DFT results

harmonic transition-state theory on rev-vdW-DF2 run on the reaction CCCC* → 2 C2* on Ir(211) (remark: this method missed its lab check on barriers) finished: log10(k_1/s⁻¹), forward step, T = 200 °C = 5.8, log10(k_1/s⁻¹), forward step, T = 300 °C = 7.1, log10(k_1/s⁻¹), forward step, T = 400 °C = 8.1, log10 of the reverse reaction rate per site in s⁻¹ at unit coverages and 300 °C = -1.5